GGA-PBEsol run on YZrN2 (R-3m) finished: density of states N(E) averaged over approximately EF ± 0.2 eV = 0.233 states/eV per atom, average electron speed at the Fermi level = 8.376 10⁵ m/s, VRH shear modulus G = 158.1 GPa, VRH Young's modulus = 382.6 GPa, stiffness matrix element C11 = 422.7 GPa, stiffness matrix element C12 = 108.0 GPa
r²SCAN+D3(BJ) run on BaGa3 (10-11) surface (P6_3/mmc), 10.9 Å film finished: density of states N(E) averaged over approximately EF ± 0.2 eV = 0.435 states/eV per atom
HSE run on CoTi2Si2 (100) surface (P4/mbm), 5.9 Å film finished: density of states N(E) averaged over approximately EF ± 0.2 eV = 0.562 states/eV per atom
r²SCAN+SOC run on Y4CuIn (010) surface (P2_1/m), 13.9 Å film finished: density of states N(E) averaged over approximately EF ± 0.2 eV = 1.046 states/eV per atom